Computed values

We ran vdW-DF-C09 on CsLaS₂ (#160) and found that its E_f is -2.16 eV atom⁻¹.

We ran SevenNet-l3i5 (machine-learned potential) on V₄GaSn (#123) and found that its incompressibility is 167 GPa.

We ran MACE-MPA-0 (machine-learned potential) on Ru₂RhNiAl₄ (#25) (-2% uniaxial strain along [100]) and found that its E_strain is 4.300 meV/atom and its uniaxial stress (+ tensile, − compressive) is -5.323 GPa.

We ran DFT (r2SCAN) on Ag₂GaBS₄ (#82) and found that its E_f is -0.50 eV atom⁻¹.